monoclinic LuCuSe2 [C2/m, #12]; SCAN0; calculated Eg^dir 3.000 eV
tetragonal MgCd2WN4 [I-42m, #121], lattice parameters set to MgZn2WN4 values; vdW-DF-cx; calculated Eg^dir 2.726 eV